IrK₂Br₂Cl₄ (I4/mmm) by r2SCAN+rVV10 → magnetic moment on the iridium atom 0.51 Bohr magnetons, magnetic moment on the bromine atom 0.05 Bohr magnetons, magnetic moment on the chlorine atom 0.05 Bohr magnetons
Pt₄NiLa (P6/mmm) by r2SCAN meta-GGA → magnetic moment on the nickel atom 0.41 Bohr magnetons
YbNaCs₂I₆ (Fm3̄m) by r2SCAN+rVV10 → magnetic moment on the ytterbium atom 0.67 Bohr magnetons, magnetic moment on the iodine atom 0.03 Bohr magnetons
half-Heusler IrMnSb by r2SCAN meta-GGA → magnetic moment on the manganese atom 3.80 Bohr magnetons, magnetic moment on the iridium atom -0.16 Bohr magnetons, magnetic moment on the antimony atom -0.09 Bohr magnetons
Ba3Sr6Pt (R-3m) by r2SCAN meta-GGA → magnetic moment on the barium atom 0.12 Bohr magnetons
Fe₄Hf₅Sc (P4/mmm) by r2SCAN meta-GGA → magnetic moment on the scandium atom 0.69 Bohr magnetons
C23H24Cl2CoN5O2P (P1) by r2SCAN+rVV10 → magnetic moment on the cobalt atom 2.46 Bohr magnetons
La2Mn3FeSi4 (P-4m2) by r2SCAN meta-GGA → magnetic moment on the lanthanum atom 0.05 Bohr magnetons, magnetic moment on the iron atom -1.18 Bohr magnetons